Simulation summary

## Na3SbS2Se2 (space group Fmm2)
r²SCAN+rVV10 results
average electron effective mass: 0.77 m_0

## Mo2ZrC (space group Cmmm)
DFT (LDA) results
average DOS within approximately ±0.2 eV of the Fermi level: 0.871 states/eV per atom
Fermi velocity averaged over the Fermi surface: 3.237 10⁵ m/s